With PET-OMAD-S (machine-learned potential), we obtain for InAl$_3$As$_2$Sb$_2$ in #6 a ΔE$_f$ of -0.22 eV/atom.
Calculations on HfZrTi$_2$O$_8$ in #21 with DFT-PBE yield a ΔE$_f$ of -3.22 eV/atom.
With DFT-r2SCAN, we obtain for Sn4TeS3 in Pm-3m a ΔE$_f$ of -0.28 eV/atom.
Calculations on ordered In$_{0.5}$Al$_{0.5}$Sb in #160 with PET-MAD-S 1.6+D3(BJ) (machine-learned potential) yield a ΔE$_f$ of -0.20 eV/atom.
With MACE-MPA-0 (machine-learned potential), we obtain for ScAlGa2O6 in R3 a ΔE$_f$ of -2.67 eV/atom.
Calculations on a 2D sheet of NbWSe$_4$ in #31 (thickness 1 layer) with PBE+D3(BJ) yield a ΔE$_f$ of -0.47 eV/atom.
With DFT (LDA), we obtain for YLu$_3$O$_6$ in #146 (remark: doubtful: it includes the strain energy of another functional's geometry) a ΔE$_f$ of -3.79 eV/atom.
Calculations on a 2D sheet of SbVC$_2$ in #160 (thickness 1 layer) with DFT-PBE (remark: doubtful: it includes the strain energy of another functional's geometry) yield a ΔE$_f$ of 0.71 eV/atom.